PBEsol gives ordered Ta0.5Nb1.5CSb (space group P3m1, no. 156) a theoretical energy gap of 0.00 eV.

GLLB-SC predicts that MgZnSeTe (space group R3m) (-0.8% biaxial strain in the (0001) plane) has a theoretical energy gap of 2.81 eV.

r2SCAN+D3(BJ) gives HfZrGe2O8 (space group I-4m2) (-3% biaxial strain in the (100) plane) a theoretical energy gap of 5.53 eV.

HSE06 gives BaLaPt2Bi2 (space group P-3m1, no. 164) a theoretical energy gap of 0.00 eV.

LDA predicts that ordered Ga0.75Al0.25Sb (space group Amm2, no. 38) has a theoretical energy gap of 0.22 eV.

HSEsol gives L12 YAl3 (space group Pm-3m) a theoretical energy gap of 0.00 eV.

BEEF-vdW gives SnPbCl4 (space group P-1, no. 2) a theoretical energy gap of 3.09 eV.

HSE06 gives ZrNbN2 (space group Pmma, no. 51) a theoretical energy gap of 0.00 eV.

PBEsol predicts that CrPb3SeTe3 (space group R3m, no. 160) has a theoretical energy gap of 0.00 eV.

DD-r2SCANH gives Cs2SrMgI2Br4 (space group I4/mmm, no. 139) a theoretical energy gap of 6.39 eV.

HISS predicts that LaZnAl2Ge (space group Fmm2, no. 42) has a theoretical energy gap of 0.00 eV.

LC-ωPBE predicts that LaBiO2S (space group P3m1, no. 156) has a theoretical energy gap of 8.10 eV.

r2SCAN+D3(BJ)-ATM gives RbCsAuBi (space group Ama2, no. 40) a theoretical energy gap of 1.25 eV.

HSE06+D3(BJ) predicts that BiInSb2S6 (space group R3m, no. 160) has a theoretical energy gap of 1.15 eV.

DSH gives KCaBr3 (space group Cmcm) a theoretical energy gap of 7.39 eV.

r2SCAN+rVV10 gives MnHfF6 (space group R-3) (on the lattice of MnTiF6) a theoretical energy gap of 3.91 eV.

revTPSS gives InAl4As2Sb3 (space group Cm) a theoretical energy gap of 0.93 eV.

HSE06 predicts that Ba3Bi2O8 (space group R-3m, no. 166) has a theoretical energy gap of 2.93 eV.

HSE06+D3(BJ) gives Ti2SiAsTe2 (space group P-4m2, no. 115) a theoretical energy gap of 0.00 eV.

LDA gives SrHgF4 (space group P4/mmm) a theoretical energy gap of 2.25 eV.

r2SCAN0 predicts that CsBaP (space group P4/nmm, no. 129) has a theoretical energy gap of 2.28 eV.

HSE06 gives GaBNP (space group Pmc21) (on the lattice of AlBNP) a theoretical energy gap of 0.96 eV.

HSE06 predicts that Sc5C3N (space group P63mc, no. 186) has a theoretical energy gap of 0.62 eV.

SCAN0 predicts that γ-Mg2GeO4 has a theoretical energy gap of 6.32 eV. In experiments on Mg2GeO4 (spinel, Fd-3m), the optical gap is 5.1 eV (film, spectroscopic ellipsometry).

HSE06 gives In4BiSb2Se (space group I-42m, no. 121) (+2% isotropic strain within the (100) plane) a theoretical energy gap of 0.00 eV.

HSE12 gives Pd9Cd2In (space group P-3m1, no. 164) a theoretical energy gap of 0.00 eV.

HSE06 gives W4Nb7Mo (space group I4/mmm, no. 139) (with the lattice vectors of Ta4Nb7Mo) a theoretical energy gap of 0.00 eV.

QSGW gives Li2BaGeSe2S2 (space group Fmm2, no. 42) a theoretical energy gap of 3.91 eV.

OFR2 gives SrPtF (space group R-3m, no. 166) a theoretical energy gap of 0.00 eV.

rev-vdW-DF2 gives Pt2Cu3Ag3 (space group Fmmm, no. 69) a theoretical energy gap of 0.00 eV.

LDA predicts that La3LuO6 (space group P3m1, no. 156) (+3.6% [0001] uniaxial strain) has a theoretical energy gap of 3.68 eV.

LDA gives ScGa2N3 (space group Immm, no. 71) (with the lattice vectors of ScIn2N3) a theoretical energy gap of 0.27 eV.